DFT results

Si (Fd3̄m), PKA on the Si sublattice, bonded to 4 Si, 144-atom cell at 0 K, kicked about 3° off [-1-1-1], 69° from pointing at a bonded neighbour, on a line that passes 2.0 Å from the Si atom 4.0 Å ahead, one trajectory after a recoil of 10.9 eV
functional: r²SCAN molecular dynamics
recoil atom displacement after 37.09 fs: 2.55 Å
recoil atom displacement after 57.81 fs: 3.31 Å
recoil atom displacement after 85.08 fs: 3.96 Å